DFT results

[rev-vdW-DF2] trigonal Hf₄S₄SeTe₃ (P3m1, no. 156), La-for-Hf substitution (next to 3 S and 3 Se), 1 in every 12 substituted: near-Fermi-level density of states (DOS, window half-width ≈ 0.4 eV) = 0.259 states/eV per atom
[SOGGA11] rhombohedral Co₂Ag₂Cu (R3m, no. 160), neutral Co vacancy (next to 3 Ag, 6 Co and 3 Cu), supercell of 35 atoms: near-Fermi-level density of states (DOS, window half-width ≈ 0.4 eV) = 1.035 states/eV per atom, spin polarization near the Fermi level = -68.42 %, total spin magnetic moment of the cell = 21.63 μB, maximum local spin moment = 1.737 μB